First-principles data

HSE06 gives BaCa2Sn [Cmcm] (+0.8% biaxial strain in the (001) plane) a density of states within about 0.2 eV of the Fermi level of 0.214 states/eV per atom, an energy relative to the unstrained cell of 0.676 meV/atom and a mean in-plane stress, positive in tension of 0.324 GPa.
r2SCAN predicts that PdTi4 [I4/mmm] has a density of 5.996 g/cm³, a mean distance to the nearest neighbour of 2.756 Å, a lattice constant a of 3.095 Å, a lattice constant c of 17.22 Å and a mean distance from the Ti site to its 14 nearest neighbours of 2.979 Å.